DFT results

formula  space group  method  remark  result
AgAlO$_2$(10$\bar{1}$0) (P6$_3$/mmc) deposited on Ge(110) (Fd$\bar{3}$m)  -  r2SCAN+rVV10  -  ideal work of separation 0.776 J/m2; shortest distance across the interface 1.95 Å; interface dipole Δ -0.285 eV
monolayer WSi2N4 on Hf(0001)  -  r2SCAN+rVV10 with HSE06 band edges  this method failed a lab check: a barrier's change between two contacts, against spectra  n-type Schottky barrier height 0.781 eV; p-type Schottky barrier height 1.91 eV
SrPd$_5$(0001) (P6/mmm) deposited on V$_5$Si$_3$(101) (I4/mcm), lattice match 2  -  r2SCAN+rVV10  -  ideal work of separation 4.47 J/m2; shortest distance across the interface 2.38 Å; CPD 1.27 eV
GeTe(11$\bar{2}$0) (R3m) deposited on CuGaTe$_2$(110) (I$\bar{4}$2d)  -  r2SCAN+rVV10  -  ideal work of separation 0.695 J/m2; shortest distance across the interface 2.64 Å; interface dipole Δ -0.0118 eV
RhIr  R$\bar{3}$m  r2SCAN  -  mass per unit volume 17.56 g/cm^3; energy relative to competing phases 2 meV/atom; E$_{coh}$ 6.31 eV/atom; DOS at the Fermi level 1.06 per eV per atom
Au(100) (Fm$\bar{3}$m)/KNbO$_3$(010) (Amm2), lattice match 3  -  r2SCAN+rVV10 with HSE06 band edges  this method failed a lab check: a barrier's change between two metals on one substrate  n-type Schottky barrier height 0.0361 eV; p-type Schottky barrier height 3.25 eV
monolayer MoTe2 on Pb(110)  -  r2SCAN+rVV10 with HSE06 band edges  this method failed a lab check: a barrier's change between two contacts, against spectra  n-type Schottky barrier height 0.409 eV; p-type Schottky barrier height 0.967 eV
TiN(100) (Fm$\bar{3}$m) deposited on AgCoO$_2$(10$\bar{1}$0) (P6$_3$/mmc)  -  r2SCAN+rVV10  -  shortest distance across the interface 1.85 Å; interface dipole Δ -1.83 eV
MgI$_2$(0001) (P$\bar{3}$m1) deposited on PbBi$_2$S$_4$(100) (Pnma)  -  r2SCAN+rVV10  -  ideal work of separation 0.240 J/m2; shortest distance across the interface 3.64 Å; interface dipole Δ -0.220 eV
PtS$_2$(0001) (P$\bar{3}$m1) deposited on TiO$_2$(100) (P4$_2$/mnm)  -  r2SCAN+rVV10  -  ideal work of separation 0.280 J/m2; shortest distance across the interface 3.04 Å; interface dipole Δ -0.0703 eV
TmMg(111) (Pm$\bar{3}$m) deposited on CoAl(111) (Pm$\bar{3}$m), lattice match 4  -  r2SCAN+rVV10  -  ideal work of separation 3.84 J/m2; shortest distance across the interface 2.43 Å; CPD -1.61 eV
P-31m Ta2N(10-10) on Pna21 CdP2(010)  -  r2SCAN+rVV10  this method failed a lab check: work of separation  ideal work of separation 2.81 J/m2